Computed values

4H-carborundum, vanadium atom occupying a Si lattice site neighboring a P atom occupying a Si lattice site, 4H polytype, charge +1, spin 1/2, on the quasi-cubic site of Si and the quasi-cubic site of Si, about C1 symmetry, nucleus: V with 4 C at 1.95 to 2.00 Å, part of the defect and with the most spin / DD-PBE0 on HSE06 geometries (remark: transition-metal guests' couplings missed their lab check; the orbital term is left out, and may be large) / ⁵¹V isotropic HFCC -59.1 MHz / dipolar ⁵¹V hyperfine coupling T (A∥ = a_iso + 2T) -79.8 MHz